Simulation summary

Within DFT (PBE), hexagonal Pd4ZrSi (space group P-6, hexagonal) is found to have a cell volume per atom of 15.9 A^3/atom.